DFT results

formula	symmetry	theory	energy of the lowest competing structure found in a search relative to this crystal [meV atom⁻¹]
rock-salt protactinium carbide	-	a search for other structures (r²SCAN, from learned potentials' guesses)	25
orthorhombic CoRuB2	Pmn2_1, #31	a search for other structures (r²SCAN, from learned potentials' guesses)	-56
BaCdSnP2	R-3m	a search for other structures (r²SCANh, from learned potentials' guesses)	-5
monoclinic Nd2Cd5S8	P2/m, #10	a search for other structures (r²SCAN, from learned potentials' guesses)	-23
LaV2B6	Immm	a search for other structures (r²SCAN, from learned potentials' guesses)	56
Pb6Lu2O9	Cccm	a search for other structures (r²SCAN, from learned potentials' guesses)	15